Cu2B2SSe3 [C2], C2 order with 42% unlike pairs by HSE06 hybrid DFT -> formation enthalpy -0.29 eV atom⁻¹
HfPdCuIn [F-43m] by MS2 (remark: doubtful: it includes the strain energy of another functional's geometry) -> formation enthalpy -0.50 eV atom⁻¹
YScTl2Se4 [P1] by SOGGA11 (remark: doubtful: it includes the strain energy of another functional's geometry) -> formation enthalpy -1.33 eV atom⁻¹
AgLi2PSe4 [I-42m, No. 121] by WC -> formation enthalpy -0.51 eV atom⁻¹
Ta2Nb2AsP7 [P1] by r2SCAN meta-GGA -> formation enthalpy -0.73 eV atom⁻¹
ZrAg6Al [P4/mmm, No. 123] by MACE-MPA-0 (machine-learned potential) -> formation enthalpy -0.01 eV atom⁻¹
HfNi4S4 [I-42m, No. 121] by PET-OMat-S (machine-learned potential) -> formation enthalpy -0.49 eV atom⁻¹
ScAuGa [P-6m2, No. 187] by TM (remark: doubtful: it includes the strain energy of another functional's geometry) -> formation enthalpy -0.72 eV atom⁻¹